formula & symmetry & method & result \\
\hline
orthorhombic CsNiPu2S4 & Cmcm & DFT (r2SCAN) & bulk resistivity times mean free path along the axis where the product is largest 238 ×10⁻¹⁶ Ω m²; transport spin polarisation 100 % \\
CdCr2SnO6 & R3 & hybrid DFT (HSE06) & calculated direct band gap 3.89 eV; calculated E_g^SOC 3.60 eV \\
cubic TaCu3Po4 & P-43m & hybrid DFT (HSE06) & calculated bandgap energy 1.35 eV \\
monoclinic Na3Cu(CO3)(PO4) & P21/m & DFT (r2SCAN) & splitting between the top valence band and the next same-spin band 0.03 eV \\
Y8C3Te2 & P-1 & DFT (r2SCAN) & magnetic moment 0.00 μB/atom \\
Ti2Ta & P6/mmm & DFT (r2SCAN) & E_form 0.05 eV per atom \\
orthorhombic CsNa2Y2(BO3)(PO4)2 & Cmcm & DFT (r2SCAN) & magnitude of C_Q(Na) 4.83 MHz; highest nuclear quadrupole resonance frequency of sodium 2.51 MHz; EFG tensor eigenvalue V_zz for Y 3.01 ×10²¹ V/m²; yttrium electric field gradient (EFG) asymmetry parameter 0.40; EFG tensor eigenvalue V_zz for B 2.59 ×10²¹ V/m²; boron electric field gradient (EFG) asymmetry parameter 0.05 \\
monoclinic Cs2MgV3F12 & C2/m & r2SCAN+U & magnetic polarization J 0.29 T; spin polarisation at the Fermi level 100 % \\